DFT results

| compound | space group | theory | remark | net magnetic moment μ [Bohr magnetons per atom] |
|---|---|---|---|---|
| KBi2InO6 | R3 | r2SCAN meta-GGA | - | 0.00 |
| LiSrSb | Pnma | r2SCAN meta-GGA | - | 0.00 |
| lutetium niobate | I41/amd | HSE06 hybrid DFT | - | 0.00 |
| Li4WO5 | I4 | r2SCAN meta-GGA | - | 0.00 |
| HfH2Br2 | P-4m2 | optB86b-vdW | - | 0.00 |
| Rh2IrSn | I4/mmm | r2SCAN meta-GGA | - | 0.00 |
| Sr2IrN3 | Immm | rev-vdW-DF2 | - | 0.00 |
| CaPt2ZnH | P4/mmm | r2SCAN meta-GGA | - | 0.00 |
| HZO | I-4m2 | DFT (PBEsol) | - | 0.00 |
| Li5S2Br | P3m1 | r2SCAN meta-GGA | - | 0.00 |
| RaSrHf2O6 | Cmcm | r2SCAN meta-GGA | - | 0.00 |
| Zn4P2Se | I-4m2 | r2SCAN meta-GGA | - | 0.00 |
| YbGa3 | I4/mmm | r2SCAN meta-GGA | - | 0.00 |
| LaFeO4 | I41/amd | r2SCAN+U | the magnetic order is undecided | 0.50 |
| NaAg5Se | P4/nmm | r2SCAN+rVV10 | - | 0.00 |
| YbBC | P-6m2 | r2SCAN+rVV10 | - | 0.00 |